Calculated properties

Formula & Symmetry & Case & Theory & Remark & Result \\
\hline
tetragonal rubidium tetrafluoroaurate(III) & I4/mcm & - & r²SCAN & - & square root of the c-axis mean-square displacement (MSD) of Rb at 298 K 0.159 Å; r.m.s. amplitude of thermal vibration of Rb transverse to the c-axis at T = 298 K 0.160 Å; square root of the c-axis mean-square displacement (MSD) of Au at 298 K 0.140 Å; r.m.s. amplitude of thermal vibration of Au transverse to the c-axis at T = 298 K 0.146 Å; square root of the c-axis mean-square displacement (MSD) of F at 298 K 0.245 Å; r.m.s. amplitude of thermal vibration of F transverse to the c-axis at T = 298 K 0.225 Å \\
NiCr2Se4 & C2/m & at 300 K & r²SCAN & - & frequency at 50% cumulative lattice thermal conductivity for 100 nm grains 78 cm^-1; frequency at 90% cumulative lattice thermal conductivity for 100 nm grains 148 cm^-1 \\
CuAu-ordered Ga2AsP & - & p-type transport & HSE06 with spin–orbit coupling & - & largest ratio of power factor to scattering time at 300 K with a thermopower of at least 100 μV/K in magnitude 7.7 ×10¹⁰ W/(m K² s); largest ratio of power factor to scattering time at 600 K with a thermopower of at least 100 μV/K in magnitude 33 ×10¹⁰ W/(m K² s) \\
orthorhombic Cu4ZnFeGe2S8 & Amm2 & temp. 300 K & r²SCAN & - & κ_lat (a axis) 9.1 W m⁻¹ K⁻¹; κ_L,b 9.2 W m⁻¹ K⁻¹; phonon thermal conductivity parallel to c 8.5 W m⁻¹ K⁻¹ \\
Ca2MgO3 & P-3m1 & holes & HSE06 with spin–orbit coupling & - & largest ratio of power factor to scattering time at 300 K with a thermopower of at least 100 μV/K in magnitude 13 ×10¹⁰ W/(m K² s) \\
tetragonal Pt5InP & P4/mmm & free carriers (electrons) & HSE06 with spin–orbit coupling & - & Seebeck coefficient S at T = 600 K and doping concentration 1e+18 cm⁻³ -2 μV/K; Seebeck coefficient S at T = 600 K and doping concentration 1e+19 cm⁻³ -2 μV/K; Seebeck coefficient S at T = 600 K and doping concentration 1e+20 cm⁻³ -2 μV/K; Seebeck coefficient S at T = 600 K and doping concentration 1e+21 cm⁻³ -8 μV/K \\
tetragonal MgZnTe2 & I-42d & - & HSE06 & - & high-frequency dielectric constant 6.03; optical refractive index 2.46; birefringence 0.011; sub-gap reflectivity R 0.178; electronic contribution to the polarizability 18.4 Å³ per formula unit \\
trigonal CoTaTe2 & P3m1 & - & r2SCAN with spin–orbit coupling & The undoped crystal's own electrons and holes change the coefficient by 10 μV/K or more up to 10¹⁹ per cm³ at 600 K and up to 10²⁰ at 900 K, and the second set's often at heavier doping and lower temperature too. Those values hang on the gap, and on giving electrons and holes the same relaxation time. r2SCAN usually makes a gap too narrow. HSE06 gives these bands a gap of 0.70 eV & intrinsic carrier concentration at 300 K 2.7e+16 cm^-3; intrinsic carrier concentration at 600 K 4.7e+18 cm^-3; intrinsic carrier concentration at 900 K 3.6e+19 cm^-3 \\